wurtzite BeO [P63mc], interstitial H, in its lowest form at each charge | r²SCAN (remark: not checked against measurements) | ΔV_rel (q = +1, EF = EV): 4.6 Å^3 | V_rel (q = +1, EF = CBM): 12.5 Å^3 | ∂E^f/∂ε_biax, (001) plane, tensile ε > 0, q = +1, EF = VBM: -20 meV/% | ∂E_form/∂ε for [100] uniaxial loading with free lateral relaxation, tensile strain positive, charge +1, Fermi energy at the VBM: -8 meV/%
L12 Al3Sc [Pm-3m], In on Sc's site | GGA-PBEsol (remark: not checked against measurements) | relaxation volume: 9.7 Å^3 | slope of the defect formation energy versus biaxial strain in the (001) plane (tensile positive): -87 meV/% | ∂E_form/∂ε for [100] uniaxial loading with free lateral relaxation, tensile strain positive: -36 meV/%
GaP, (H_i–O_P) defect complex, minimum-energy configuration at every charge state | r²SCAN (remark: not checked against measurements) | ΔV_rel (q = +2, EF = EV): 9.5 Å^3 | V_rel (q = +2, EF = CBM): 3.4 Å^3 | lower bound over defect orientations of the formation energy change per unit tensile biaxial strain in the (001) plane, charge +2, Fermi level at VBM: -85 meV/% | upper bound over defect orientations of the formation energy change per unit tensile biaxial strain in the (001) plane, charge +2, Fermi level at VBM: -9 meV/% | lowest slope of formation energy vs. tensile strain among defect orientations, uniaxial stress along [110], charge +2, Fermi level at the valence band maximum: -46 meV/% | maximum strain derivative of the defect formation energy over orientations, uniaxial tension along [110], charge state +2, Fermi level at the VBM: 27 meV/%
monoclinic HfO2, Br_O center, minimum-energy configuration at every charge state | HSE (remark: not checked against measurements) | ΔV_rel (q = +3, EF = EV): 12.4 Å^3 | V_rel (q = +3, EF = CBM): 12.6 Å^3 | ∂E^f/∂ε_biax, (001) plane, tensile ε > 0, q = +3, EF = VBM: -203 meV/% | ∂E_form/∂ε for [100] uniaxial loading with free lateral relaxation, tensile strain positive, charge +3, Fermi energy at the VBM: -23 meV/%
ZnO, Vac_O center, minimum-energy configuration at every charge state | DD-r2SCAN (remark: not checked against measurements) | ΔV_rel (q = +2, EF = EV): 14.0 Å^3 | V_rel (q = +2, EF = CBM): 19.0 Å^3 | ∂E^f/∂ε_biax, (001) plane, tensile ε > 0, q = +2, EF = VBM: -180 meV/% | ∂E_form/∂ε for [100] uniaxial loading with free lateral relaxation, tensile strain positive, charge +2, Fermi energy at the VBM: -49 meV/%
4H-SiC [P63mc, no. 186], W_i center, minimum-energy configuration at every charge state | r²SCAN (remark: not checked against measurements) | ΔV_rel (q = +2, EF = EV): 16.3 Å^3 | V_rel (q = +2, EF = CBM): 17.0 Å^3 | ∂E^f/∂ε_biax, (001) plane, tensile ε > 0, q = +2, EF = VBM: -466 meV/% | lowest slope of formation energy vs. tensile strain among defect orientations, uniaxial stress along [100], charge +2, Fermi level at the valence band maximum: -191 meV/% | maximum strain derivative of the defect formation energy over orientations, uniaxial tension along [100], charge state +2, Fermi level at the VBM: -184 meV/%
zinc-blende GaAs [F-43m], interstitial Sn, in the lowest form on its migration path | HSE (remark: a rival form or path lies close; the same calculation in r2SCAN missed its lab check) | ΔV_rel (q = +2, EF = EV): 33.8 Å^3 | V_rel (q = +2, EF = CBM): 71.3 Å^3
ordered Hf0.5Zr0.5O2 [Pc, no. 7], Au_Hf center, chemically ordered alloy, most stable configuration at every charge state | HSE (remark: not checked against measurements) | ΔV_rel (q = +1, EF = EV): 3.3 Å^3 | V_rel (q = +1, EF = CBM): 5.0 Å^3 | ∂E^f/∂ε_biax, (001) plane, tensile ε > 0, q = +1, EF = VBM: -66 meV/% | ∂E_form/∂ε for [100] uniaxial loading with free lateral relaxation, tensile strain positive, charge +1, Fermi energy at the VBM: -86 meV/%
diamond-cubic Ge [Fd-3m], P on Ge's site next to interstitial H, in its lowest form at each charge | DD-r2SCAN | defect relaxation volume for q = 0: 2.6 Å^3 | dE_f/dε for biaxial strain in the (001) plane, tension positive, q = 0: -15 meV/% | minimum ∂E_form/∂ε over orientations, uniaxial tension along [110] with lateral relaxation, charge state 0: -25 meV/% | strain sensitivity of the defect formation energy under [110] uniaxial tensile stress, signed maximum over orientations (q = 0): 10 meV/%
beta-Ga2O3 [C2/m, no. 12], Pt_Ga center, minimum-energy configuration at every charge state | DD-r2SCAN (remark: not checked against measurements) | ΔV_rel (q = -1, EF = EV): 9.3 Å^3 | V_rel (q = -1, EF = CBM): 2.1 Å^3 | ∂E^f/∂ε_biax, (001) plane, tensile ε > 0, q = -1, EF = VBM: -188 meV/% | ∂E_form/∂ε for [100] uniaxial loading with free lateral relaxation, tensile strain positive, charge -1, Fermi energy at the VBM: 5 meV/%
B1 ZrN, Si_Zr center | RPBE (remark: not checked against measurements) | relaxation volume: -5.7 Å^3 | slope of the defect formation energy versus biaxial strain in the (001) plane (tensile positive): 132 meV/% | ∂E_form/∂ε for [100] uniaxial loading with free lateral relaxation, tensile strain positive: 54 meV/%
B2 RuAl [Pm-3m, no. 221], Hf_Ru center | GGA-PBEsol (remark: not checked against measurements) | relaxation volume: 9.4 Å^3 | slope of the defect formation energy versus biaxial strain in the (001) plane (tensile positive): -135 meV/% | ∂E_form/∂ε for [100] uniaxial loading with free lateral relaxation, tensile strain positive: -46 meV/%
TiSi2 [Cmcm, no. 63], off-center Cl on Ti's site | r²SCAN | point-defect relaxation volume from a 216-site supercell calculation: 14.3 Å^3 | shortest defect–Si distance: 2.38 Å | off-center displacement of the Cl defect atom: 0.80 Å | net atomic charge of the Cl defect atom from Bader analysis: -1.00 e
RuSi [Pm-3m, no. 221], diffusion of interstitial S, highest saddle point along the three-dimensional migration path, S adjacent to 3 Si and 2 Ru | r²SCAN (remark: rough, from a coarse k-mesh) | relaxation volume: 25.2 Å^3
InGaZnO4 [P2/m, no. 10], (Vac_Ga–Sn_In) defect complex, ordered cations, ground-state configuration in each charge state | HSEsol (remark: not checked against measurements) | ΔV_rel (q = -1, EF = EV): 2.2 Å^3 | V_rel (q = -1, EF = CBM): -1.4 Å^3
Al, Ag_Al center | GGA-PBEsol (remark: this method missed its lab check) | relaxation volume: 0.2 Å^3 | slope of the defect formation energy versus biaxial strain in the (111) plane (tensile positive): -1 meV/% | ∂E_form/∂ε for [100] uniaxial loading with free lateral relaxation, tensile strain positive: 0 meV/%
Mo3Si [Pm-3n], Ti on Si's site | r²SCAN | point-defect relaxation volume from a 216-site supercell calculation: 5.5 Å^3 | shortest defect–Mo distance: 2.77 Å | net atomic charge of the Ti defect atom from Bader analysis: 1.22 e
monoclinic ZrO2 [P21/c], Ag on Zr's site, in its lowest form at each charge | DD-r2SCAN (remark: not checked against measurements) | ΔV_rel (q = -2, EF = EV): 6.4 Å^3 | V_rel (q = -2, EF = CBM): 5.8 Å^3
ScAl [Pm-3m, no. 221], diffusion of interstitial F, highest saddle point along the three-dimensional migration path, F adjacent to 1 Al and 2 Sc | r²SCAN (remark: rough, from a coarse k-mesh) | relaxation volume: 16.3 Å^3
bixbyite In2O3 [Ia-3, no. 206], Mn_In center, minimum-energy configuration at every charge state | HSE (remark: not checked against measurements) | defect relaxation volume for q = 0: -5.8 Å^3
diamond (C), Li_C center, minimum-energy configuration at every charge state | r²SCAN | ΔV_rel (q = -1, EF = EV): 5.6 Å^3 | V_rel (q = -1, EF = CBM): 4.8 Å^3 | lower bound over defect orientations of the formation energy change per unit tensile biaxial strain in the (001) plane, charge -1, Fermi level at VBM: -318 meV/% | upper bound over defect orientations of the formation energy change per unit tensile biaxial strain in the (001) plane, charge -1, Fermi level at VBM: -261 meV/% | lowest slope of formation energy vs. tensile strain among defect orientations, uniaxial stress along [110], charge -1, Fermi level at the valence band maximum: -220 meV/% | maximum strain derivative of the defect formation energy over orientations, uniaxial tension along [110], charge state -1, Fermi level at the VBM: -93 meV/%
NiSi [Pnma, no. 62], Ni_i center | r²SCAN | point-defect relaxation volume from a 192-site supercell calculation: 12.9 Å^3 | shortest defect–Si distance: 2.13 Å | net atomic charge of the Ni defect atom from Bader analysis: -1.21 e
Co [Fm-3m, no. 225], N_i center, ferromagnetic, energetically preferred site, N with 6 Co neighbors | RPBE (remark: rough, from a coarse k-mesh) | relaxation volume: 4.8 Å^3
W, (Vac_W–Ag_W) defect complex, most stable configuration on the diffusion path | r²SCAN (remark: the same calculation in PBEsol missed its lab check) | relaxation volume: -5.0 Å^3